Computed values

mBEEF predicts that InAl2P2Sb [Cm, #8] (remark: doubtful) has a directionally averaged hole effective mass (harmonic mean) of 0.259 mₑ. r²SCAN predicts that the barium lead aluminum oxide BaPbAl4O8 [Pm, #6] (remark: doubtful) has a directionally averaged hole effective mass (harmonic mean) of 1.698 mₑ. HSE predicts that TiSn3S7Se [R3m, #160] (-1% strain applied along the [0001] axis) (remark: doubtful) has a directionally averaged hole effective mass (harmonic mean) of 0.958 mₑ. r2SCAN+D3(BJ) gives the calcium indium oxide CaIn2O4 [I4/mmm, #139] a directionally averaged hole effective mass (harmonic mean) of 1.591 mₑ. r²SCAN gives alpha-AgGaO2 [R-3m] (-0.8% uniaxial strain along [0001]) (remark: doubtful) a directionally averaged hole effective mass (harmonic mean) of 0.707 mₑ. r²SCAN predicts that Bi2WO6 [Aea2] (+2% biaxial strain in the (100) plane) has a directionally averaged hole effective mass (harmonic mean) of 4.267 mₑ, a strain energy per atom of 4.274 meV per atom and a mean in-plane stress (negative in compression) of 2.374 GPa. GGA-PBEsol predicts that Li3La3Pd2PtSi3 [Imm2] (remark: doubtful) has a directionally averaged hole effective mass (harmonic mean) of 0.278 mₑ. r²SCAN gives Li7NbO6 [R3] a directionally averaged hole effective mass (harmonic mean) of 1.263 mₑ. GGA-PBEsol predicts that the sodium lithium niobium selenide NaLiNb2Se4 [P-3m1, #164] has a directionally averaged hole effective mass (harmonic mean) of 0.703 mₑ, a VRH shear modulus G of 46.56 GPa, a Hill-averaged Young's modulus of 114.5 GPa, an elastic constant C11 of 149.6 GPa and an elastic constant C12 of 41.05 GPa. GGA-PBEsol predicts that Sr2TeSeV4O16 [C2/m, #12] (+1.5% [100] uniaxial strain, lateral dimensions fixed) (remark: doubtful) has a directionally averaged hole effective mass (harmonic mean) of 3.224 mₑ. MS2 predicts that Ge2SSe [Pmn21, #31] (+1.6% biaxial strain in (010), no Poisson relaxation) has a directionally averaged hole effective mass (harmonic mean) of 2.299 mₑ. r²SCAN predicts that the cadmium aluminum gallium sulfide Cd2Al3GaS8 [C2, #5] (remark: doubtful) has a directionally averaged hole effective mass (harmonic mean) of 0.936 mₑ. mBEEF gives ZrO2 [Pca21] (+3% shear strain between [010] and [100]) a directionally averaged hole effective mass (harmonic mean) of 2.133 mₑ. GGA-PBEsol gives the lead mercury sulfide Pb3HgS4 [P1, #1] a directionally averaged hole effective mass (harmonic mean) of 0.155 mₑ. SCAN+rVV10 predicts that the titanium platinum nickel silicide Ti2PtNiSi2 [R3m, #160] has a directionally averaged hole effective mass (harmonic mean) of 1.152 mₑ. revTPSS predicts that tetragonal CsAuBr3 perovskite has a directionally averaged hole effective mass (harmonic mean) of 0.184 mₑ.